{"formula": "tetragonal UNi2P2", "sg": "I4/mmm", "case": "(100) surface, 3.7 Å slab", "xc": "r2SCAN", "density of states within about 0.2 eV of the Fermi level [states/eV per atom]": 0.911, "spin polarisation near the Fermi level [%]": 46.47, "largest spin moment on one atom [μB]": 2.631}
{"formula": "tetragonal SrCa2Al", "sg": "P4/mmm", "xc": "HSE06", "density of states within about 0.2 eV of the Fermi level [states/eV per atom]": 0.626, "mean Fermi velocity [10⁵ m/s]": 6.010}